Simulation summary

- wurtzite BeO in P63mc, F on O's site, charge +1, atom: Be with 3 O at 1.59 to 1.60 Å and 1 F at 1.80 Å, 1.8 Å from the defect: r2SCAN ΔSCF (remark: such values missed their lab check, which had only other elements) Be 1s core-level binding energy shift from the defect-free crystal 1.36 eV, initial-state component of the beryllium 1s XPS chemical shift, referenced to the defect-free host 1.17 eV, final-state contribution to the Be 1s core-level shift relative to the perfect crystal 0.19 eV